HSE06@PBE predicts that an ultrathin sheet of ordered SnS1.5Se0.5 (space group No. 12) (2-layer slab) has an electron affinity of 4.99 eV.